Simulation summary

Formula	System	Functional	Remark	Ga 2p3/2 core-level binding energy (CLBE, from the surface's pre-adsorption vacuum level, aligned to one measured peak) [eV]
hydroxylated β-Ga2O3(010) (5.8 terminal OH/nm², 5.8 bridging OH/nm²)	surface Ga atom (bonded to 5 O, and to O of the adsorbate; 1.8 Å below the adsorbate-free surface's top heavy atom) beside reacted acetylacetone (enol) (split into C5H7O2 (on Ga) and H (on O)), coverage 0.73 per nm²	PBEsol ΔSCF on r2SCAN+rVV10 geometries	its lab check passed, but had no case like this; its calibration, in a metal, may not carry over; other products may be lower	1122.13